Simulation summary

## Zr<sub>3</sub>Fe [C2/m, #12]
r²SCAN, from the Fermi surface results
mean intraband plasma frequency: 2.36 eV